| crystal | space group | expt. | method | remark | formation energy [eV per atom] |
|---|---|---|---|---|---|
| PbSiBi2 | P3m1 | - | DFT-PBEsol | - | 0.35 |
| ZnMnO2 | I41/amd | - | DFT-PBE | - | -1.21 |
| Zn3Mg3S4Se2 | Cm | - | WC | doubtful: it relaxed to a cell whose proportions differ from the given one's by over 8% | -1.07 |
| W3NbS8 | P63/mmc | - | PBE+D3(BJ) | - | -1.01 |
| In2MgS2Se2 | C2 | - | DFT-PBEsol | - | -0.76 |
| ordered Ba0.5Ca0.5SnO3 | P4/mmm | - | rVV10 | doubtful: it includes the strain energy of another functional's geometry | -2.34 |
| iron(III) tantalate | C2/m | - | DFT-r2SCAN | - | -2.50 |
| TiCs2Cl4Br2 | Imm2 | - | DFT-r2SCAN | doubtful: it includes the strain energy of another functional's geometry | -2.05 |
| Ni6PSn2 | P-62m | - | MACE-MPA-0 (machine-learned potential) | - | -0.27 |
| tetragonal lead(II) oxide | - | formation enthalpy = -219 kJ/mol (litharge, 298 K) | PBE+D3(BJ) | - | -1.12 |
| SnPO3 | P21/c | - | DFT-PBE | - | -1.80 |
| FeCo5O8 | R-3m | - | PBE+U | - | -1.44 |
| NbTiCr2N2 | P4mm | - | DFT-r2SCAN | doubtful: it includes the strain energy of another functional's geometry | -1.00 |
| ordered Si0.5Ge0.5 | P-3m1 | - | revPBE | - | 0.04 |
| ordered TiReS3.5Se0.5 | P3m1 | - | DFT-PBE | doubtful: it includes the strain energy of another functional's geometry | -0.68 |
| NiIrSi4 | R-3m | - | optB86b-vdW | doubtful: it includes the strain energy of another functional's geometry | -0.39 |
| NiCo3GeSi3 | Pm | - | DFT-r2SCAN | doubtful: it includes the strain energy of another functional's geometry | -0.35 |
| NiCsAsO4 | Pna21 | - | PBE+U | - | -1.75 |
| MgCaS2 | P4/mmm | - | DFT-r2SCAN | - | -1.99 |
| MgLiP | Pnma | - | PET-OMAD-S (machine-learned potential) | - | -0.75 |
| MgCuO2 | P3m1 | - | vdW-DF-C09 | doubtful: it includes the strain energy of another functional's geometry | -1.70 |
| GeSi3C3Sn | Pm | - | WC | doubtful: it includes the strain energy of another functional's geometry | 0.28 |
| Sn6CuAg5 | P-3m1 | - | DFT (LDA) | - | -0.02 |
| Al2B2N3P | P-6m2 | - | rVV10 | - | 0.93 |